Calculated properties

## NaNbCl6 (space group P21/c), sheet, 2 layers
HSE06@PBE results
theoretical bandgap energy: 3.91 eV

## Sn2Si4C3Ge3 (space group Cm)
LDA results
theoretical bandgap energy: 0.00 eV